Calculated properties

According to transition-state theory on r²SCAN+rVV10, the reaction [C4H7O2]* + Mo(CO)6 → [C4H7O2]Mo(CO)5* + CO at a full inhibitor layer of butanoic acid (bound by nPrCOOH + OH* → C4H7O2* + H2O; 3.4 per nm²), less one molecule per cell, on amorphous SiO$_{2}$ with 4.1 OH per 100 Å² of surface (1.45 nm² surface unit cell, gas-phase pressure of 10 Pa) (remark: not checked against measurements; a higher saddle may lie on the way; an unconfirmed saddle; one patch of a glass that a learned potential made; the slab has a lower form; with estimated vibrations) has a Arrhenius activation energy of the reaction from the adsorbed state (250 °C) of 1.25 eV, a log10 of the prefactor of the reaction from the adsorbed state in s⁻¹ (250 °C) of 13.1, a log10 of the rate constant of the reaction from the adsorbed state in s⁻¹ (250 °C) of 1.0, a log10 of the reverse rate constant in s⁻¹ (250 °C) of 10.5 and a log10 of the reaction probability per collision (250 °C) of -9.7.

According to transition-state theory on rev-vdW-DF2//r²SCAN+rVV10, the reaction Ru(EtCp)2 → C14H17Ru* + H* (by C-H scission; Ru(EtCp)2 = bis(ethylcyclopentadienyl)ruthenium) at a full inhibitor layer of trichloro(propyl)silane (bound by Si(nPr)Cl3 → SiC3H7Cl2* + Cl*; 2.0 per nm²) on bare (111) face of copper (1.48 nm² surface unit cell, gas-phase pressure of 10 Pa) (remark: not checked against measurements; an unconfirmed saddle; the inhibitors move aside, over an unknown barrier; with estimated vibrations) has a Arrhenius activation energy of the reaction from the adsorbed state (250 °C) of 1.28 eV, a log10 of the rate constant of the reaction from the adsorbed state in s⁻¹ (250 °C) of 1.5, a log10 of the reverse rate constant in s⁻¹ (250 °C) of 11.8 and a log10 of the reaction probability per collision (250 °C) of -10.2.

According to transition-state theory on r²SCAN+rVV10, the reaction N-H* + Ru(tmm)(CO)3 → N-Ru(CO)3(tmm·H)* (Ru(tmm)(CO)3 = tricarbonyl(trimethylenemethane)ruthenium) at a full inhibitor layer of dichlorodimethylsilane (bound by SiMe2Cl2 + H* → SiC2H6Cl* + HCl; 2.6 per nm²), less one molecule per cell, on a-Si$_{3}$N$_{4}$ slab terminated by NH$_{2}$ (4.3 nm⁻²) and NH (4.3 nm⁻²) (1.16 nm² surface unit cell, gas-phase pressure of 10 Pa) (remark: not checked against measurements; from a constrained structure, not a true saddle; its edge-sharing tetrahedra may be unusually reactive; one patch of a glass that a learned potential made; the slab has a lower form; the true top may be higher; with estimated vibrations) has a Arrhenius activation energy of the reaction from the adsorbed state (250 °C) of 1.16 eV, a log10 of the prefactor of the reaction from the adsorbed state in s⁻¹ (250 °C) of 13.2, a log10 of the rate constant of the reaction from the adsorbed state in s⁻¹ (250 °C) of 2.0, a log10 of the reverse rate constant in s⁻¹ (250 °C) of 7.1 and a log10 of the forward rate per site in s⁻¹, ignoring the reverse reaction (250 °C) of -6.8.

According to transition-state theory on optB88-vdW//r²SCAN+rVV10, the reaction [C4H9O3P]H* + MoCl5 → [C4H9O3P]MoCl4* + HCl at a full inhibitor layer of butylphosphonic acid (bound by BuPO3H2 + OH* → PC4H10O3* + H2O; 4.7 per nm²), less one molecule per cell, on amorphous Ta$_{2}$O$_{5}$ with 4.7 OH per 100 Å² of surface (1.27 nm² surface unit cell, gas-phase pressure of 10 Pa) (remark: not checked against measurements; from a constrained structure, not a true saddle; one patch of a glass that a learned potential made; the products lie above the transition state; the reference layer relaxed to a lower form; the slab has a lower form; with estimated vibrations) has a Arrhenius activation energy of the reaction from the adsorbed state (400 °C) of 0.47 eV, a log10 of the rate constant of the reaction from the adsorbed state in s⁻¹ (400 °C) of 9.7 and a log10 of the reaction probability per collision (400 °C) of -0.1.